GGA-PBE run on ordered Ta₁.₅Nb₀.₅Se₈I (F222) (remark: doubtful: it includes the strain energy of another functional's geometry) finished: ΔH_mix relative to Ta₂Se₈I (I422) and Nb₂Se₈I (I422) = -0.849 meV/atom